r²SCAN+rVV10 predicts that Ge(BF4)2 in #5 has a high-frequency edge of the phonon DOS of 1305 cm⁻¹, a frequency of the highest longitudinal optical (LO) mode at the Γ point of 1305 cm⁻¹, a phonon band center of 431 cm⁻¹, a ΘD from the first moment of the phonon DOS of 827 K, a widest phononic band gap of 124 cm⁻¹ and an energy of zero-point lattice vibrations of 80.2 meV/atom.
r²SCAN gives NaVO2F2 in #4 a high-frequency edge of the phonon DOS of 1095 cm⁻¹, a frequency of the highest longitudinal optical (LO) mode at the Γ point of 1093 cm⁻¹, a phonon band center of 341 cm⁻¹, a ΘD from the first moment of the phonon DOS of 654 K, a widest phononic band gap of 121 cm⁻¹ and an energy of zero-point lattice vibrations of 63.4 meV/atom.
r²SCAN predicts that LuAsO4 in #141 has a high-frequency edge of the phonon DOS of 952 cm⁻¹, a frequency of the highest longitudinal optical (LO) mode at the Γ point of 941 cm⁻¹, a phonon band center of 392 cm⁻¹, a ΘD from the first moment of the phonon DOS of 752 K, a widest phononic band gap of 256 cm⁻¹ and an energy of zero-point lattice vibrations of 72.9 meV/atom.
r²SCAN+rVV10 gives MgHg2Se3 in Imm2 a high-frequency edge of the phonon DOS of 300 cm⁻¹ and a frequency of the highest longitudinal optical (LO) mode at the Γ point of 300 cm⁻¹.